Computed values

HSE06 with spin–orbit coupling gives silicon contacted by amorphous Ti$_{0.50}$Si$_{0.50}$ (wide sample 1) with Sb in place of Si at site 8 of plane 5 (4 neighboring Si atoms) a ΔE$_{seg}$ (bulk reference) of -0.42 eV and a Φ$_{Bn}$ shift of -0.400 eV.

r2SCAN (VASP, unrelaxed, k points: 4) gives Al substituting for Si on the film side of the interface between Si and amorphous Ti$_{0.50}$Si$_{0.50}$ (sample 6, site 7, coordinated by 7 Ti and 3 Si) a ΔE$_{seg}$ (bulk reference) of -1.01 eV and a Φ$_{Bn}$ shift of 0.02 eV.

HSE06 with spin–orbit coupling gives the As-for-Si substitution in layer 1 of wide a-Ti$_{0.50}$Si$_{0.50}$/Si interface sample 4 (site 6, NN: 4 Ti + 3 Si) a ΔE$_{seg}$ (bulk reference) of -1.01 eV and a Φ$_{Bn}$ shift of 0.156 eV.

r2SCAN (VASP, unrelaxed) gives phosphorus incorporated interstitially in an amorphous Ti$_{0.50}$Si$_{0.50}$ film contacting Si (site 3 of sample 6, with 1 titanium and 4 silicon neighbors) a ΔE$_{seg}$ (bulk reference) of 2.06 eV and a Φ$_{Bn}$ shift of -0.01 eV.

r2SCAN (VASP, relaxed, k points: 4) predicts that the boron impurity occupying silicon site 1 in plane 4, surrounded by 4 Si, at an amorphous Ti$_{0.50}$Si$_{0.50}$ contact on silicon (sample 1) has a ΔE$_{seg}$ (bulk reference) of -0.81 eV, a Φ$_{Bn}$ shift of 0.587 eV and a dopant-induced volume change ΔV of -11.7 Å3.

HSE06 with spin–orbit coupling gives an atom of boron inserted among 3 Ti, 2 Ge and 4 Si neighbours in a void of the amorphous Ti$_{0.50}$(Si,Ge)0.50 contact film on Si$_{0.5}$Ge$_{0.5}$ (sample no. 16, site no. 2) a ΔE$_{seg}$ (bulk reference) of -0.52 eV and a Φ$_{Bn}$ shift of -0.120 eV.

HSE06 with spin–orbit coupling gives P_Ge at the a-Ti$_{0.50}$(Si,Ge)0.50/Si$_{0.5}$Ge$_{0.5}$ contact (plane 5, site 3, 3 Ge + 1 Si neighbours, sample 9) a ΔE$_{seg}$ (bulk reference) of -0.34 eV and a Φ$_{Bn}$ shift of -0.960 eV.

r2SCAN (VASP, relaxed) predicts that a-Ti$_{0.62}$(Si,Ge)0.38/Si$_{0.5}$Ge$_{0.5}$ contact sample #3 with Si-site Ga (plane 1, site #1, neighbors 3 × Ti, 2 × Ge, 1 × Si) has a ΔE$_{seg}$ (bulk reference) of -0.63 eV, a Φ$_{Bn}$ shift of -0.02 eV and a dopant-induced volume change ΔV of 2.83 Å3.